wurtzite ZnO (space group P63mc), Ni on Zn's site, charge +1, spin 3/2, about C3v symmetry, nucleus: Zn with 4 O at 1.95 to 2.03 Å, 3.25 Å from the atom with the most spin, mean of 6 alike
functional: r2SCAN on HSE06 geometries
C_Q(⁶⁷Zn): 11.1 MHz
net unpaired spin inside the atomic Voronoi polyhedron: 0.007 electrons